GGA-PBEsol run on V9Cr4 in R-3m, on the lattice of V9W4 finished: density of states within about 0.4 eV of the Fermi level = 1.170 states/eV per atom, spin polarisation near the Fermi level = 0.38 %, largest spin moment on one atom = 0.395 μB
HSE run on monoclinic Hf3 N7 Ru4 in C2/m finished: density of states within about 0.4 eV of the Fermi level = 0.404 states/eV per atom
AM05 run on orthorhombic Ba3 Cd1 In3 Sr3 Zn2 in Imm2 finished: density of states within about 0.4 eV of the Fermi level = 0.711 states/eV per atom
HSE run on IrSb3Se3S5 in Cm finished: density of states within about 0.4 eV of the Fermi level = 0.337 states/eV per atom
mTASK run on monoclinic Fe2 Pd7 Pt3 in C2/m, applied [010]–[100] shear of +1.8% finished: density of states within about 0.4 eV of the Fermi level = 0.719 states/eV per atom, spin polarisation near the Fermi level = -28.43 %, largest spin moment on one atom = 3.717 μB
N12 run on Zr2TeSe in Amm2 finished: density of states within about 0.4 eV of the Fermi level = 0.449 states/eV per atom
GGA-PBEsol run on cubic Mn3 Se4 in Fd-3m finished: density of states within about 0.4 eV of the Fermi level = 0.605 states/eV per atom, spin polarisation near the Fermi level = 39.22 %, shear modulus (Hill average) = 16.87 GPa, Young's modulus (Hill average) = 45.69 GPa, elastic constant C11 = 65.55 GPa, elastic constant C12 = 45.50 GPa
r²SCAN run on orthorhombic Co6 Fe5 Ga1 in Immm finished: density of states within about 0.4 eV of the Fermi level = 0.268 states/eV per atom, spin polarisation near the Fermi level = 7.37 %, largest spin moment on one atom = 3.102 μB